First-principles data

Crystal, Symmetry, Functional, Volume [Å³ per atom]
Cs6CuAgO2, P-6m2, LDA, 34.9